Calculations on AsGa₂N₂Sb (space group P3m1) with LDA yield a calculated band gap of 0.00 eV. With WC, we obtain for Ag₅AuIn₂ (space group I4/mmm) (remark: doubtful: it includes the strain energy of another functional's geometry) a formation energy of -0.07 eV per atom. With LDA, we obtain for KAl2F7 (space group Cmmm) a volume of 10.7 Å³ per atom. Calculations on Cu₄SSeTe₂ (space group P3m1) (under biaxial strain of +1% in the (10-10) plane) with GGA-PBEsol yield a volume of 20.9 Å³ per atom. With GGA-PBEsol, we obtain for AlY₂Zn (space group P4/mmm) a lowest optical phonon at the zone centre (negative if imaginary) of 117.2 cm⁻¹, a resistivity from phonons at 300 K (in the basal plane) of 38.28 μΩ cm, a resistivity from phonons at 300 K (along c) of 41.34 μΩ cm and an electrons' mean free path at 300 K of 5.654 nm. Calculations on GaSi₂Y₂ (space group Immm) with HSE yield an elastic Debye temperature of 404.7 K. Calculations on CuMgPdZr (space group F-43m) with PET-OMat-S (machine-learned potential) yield a volume of 17.0 Å³ per atom. Calculations on Bi2InSe4Cl (space group C2/m) with PBEsol+D3 yield a calculated band gap of 0.82 eV. With vdW-DF3-opt1, we obtain for CuHfIr (space group Cmcm) ((010) biaxial strain, ε_∥ = +1.6%, ε_⊥ = 0) a density of states within about 0.2 eV of the Fermi level of 0.572 states/eV per atom, an energy relative to the unstrained cell of 9.427 meV/atom and a mean in-plane stress, positive in tension of 6.685 GPa. With GGA-PBEsol, we obtain for Mg₂S₅Zn₃ (space group R3m) (strained +1.12% in shear between [1-100] and [11-20]) a lowest optical phonon at the zone centre (negative if imaginary) of 44.92 cm⁻¹. Calculations on Br₅ClCs₂Zr (space group Cm) with DD-RSH-CAM yield a calculated band gap of 5.50 eV. With HSE, we obtain for CsRbHfCl2I4 (space group Cm) a hole mass (harmonic mean over directions) of 1.443 m_e, a highest zone-centre vibration of the computed cell of 290.0 cm⁻¹ and an energy of mixing from Rb2HfCl2I4 and Cs2HfCl2I4 in the C2/m structure of 0.979 meV/atom.